Bi4V2O11 (bismuth vanadium oxide) (P-1), Zr substitutional on Bi (site 2 of 2), substituted fraction x = 1/8 | hybrid DFT (HSE06) | calculated largest eigenvalue gap in the neighborhood of the Fermi level: 2.287 eV | calculated energy gap between occupied and unoccupied states: 2.287 eV | total spin magnetic moment of the cell: 1 Bohr magnetons | maximum local spin moment: 0.748 Bohr magnetons